Calculated properties

Compound & System & Functional & Remark & Activation barrier (from the adsorbed state) [eV] & Transition-state energy (relative to the separated reactants) [eV] & Overall barrier (largest rise from any state to a later one, desorption included) [eV] \\
\hline
α-cristobalite SiO2(101) with a single-silanol surface concentration of 4.9 × 10¹⁴ cm⁻² & reaction O-Si(SiCl3)Cl2* + N2H4 → O-Si(SiCl3)Cl(NHNH2)* + HCl (co-reactant's ligand exchange; following O-H* + Si2Cl6 → O-Si(SiCl3)Cl2* + HCl; the grafted Si is bonded to one O of the surface; SiCl3 = trichlorosilyl), simulation box cross-sectional area: 1.63 nm2 & HSE06-D3(BJ)//r²SCAN+rVV10 with a CCSD(T) cluster correction & r2SCAN+rVV10 missed its lab check on barriers; the saddle covers only part of the step & 0.72 & -0.25 & 0.98 \\